{"formula": "[CoBr(H2O)5]²⁺ in aqueous solution", "case": "oct., spin mult. 1", "xc": "B3LYP-D4/C-PCM with 12 explicit outer waters", "remark": "a species may have a lower form", "average first-shell Co–Br distance [Å]": 2.418, "⟨r(Co–OH2)⟩ [Å]": 1.933, "hydrogen-bond number NHB (donor: solute, acceptor: outer waters)": 10, "number of H-bonds accepted by the solute from the outer waters": 1}